1. S at film void site 1 (neighbors Ti ×1, Ge ×3, Si ×2) in a-Ti0.50(Si,Ge)0.50/Si0.5Ge0.5 contact stack sample #3: a tunnelling model on HSE06 with spin–orbit coupling base-10 logarithm of the contact resistivity in Ω·cm² -8.69
2. a Σ17(410) grain boundary in Cu with S for its tight atom: r2SCAN E_seg per defect -0.97 eV, interfacial energy of the grain boundary 0.39 J m⁻², GB expansion e_GB 0.839 angstrom, resistance-area product 0.634 fΩ m²
3. Si migration along the Si⁰-Si³⁺-O path at the Si(110)/SiO2 interface (model A, entry 5, Si-Si bond length 2.39 Å, Si-O-Si bond angle 129°): HSE06 (CP2K, on a learned potential's structure) final-state energy relative to the initial state of the hop -0.560 eV
4. atomic oxygen on the Cu monolayer supported on Rh/Os(0001) at a strain of +1.7%: the mean of r2SCAN and BEEF-vdW ΔE_ads(O, θ = 1/4 ML) -1.88 eV, oxygen adsorption energy for the coverage step from 1/4 to 1/2 ML -0.95 eV, differential O chemisorption energy (1/2 → 1 ML) 0.36 eV, ΔE for exchanging the top two layers in the presence of oxygen 0.35 eV per atom
5. a Σ5 twist (100) grain boundary in Co with F in hole 3 and C for its roomy atom and B for its tight atom: r2SCAN E_seg per defect -1.20 eV, GB expansion e_GB 0.944 angstrom
6. substitutional phosphorus impurity at the a-Ti0.33(Si,Ge)0.67-on-Si0.5Ge0.5 contact (sample 2, atomic plane 1, Si site 1, first shell of 2 Ge and 2 Si): r2SCAN (VASP, unrelaxed) segregation energy relative to the bulk -0.89 eV, shift in the Schottky barrier for electrons -0.300 eV
7. (10-13) GB in ruthenium missing its loosely packed atom: r2SCAN (our DFT code, on a learned potential's structure, mesh ang: 32) E_seg per defect -0.235 eV, interfacial energy of the grain boundary 2.721 J m⁻²
8. a-Ni0.50Si0.50/Si (contact sample 4, dopant: Sb_Si, plane 4, site 3, NN: 4 Si): r2SCAN (VASP, unrelaxed, k points: 4, spin orbit: False) segregation energy relative to the bulk -0.59 eV, shift in the Schottky barrier for electrons -1.061 eV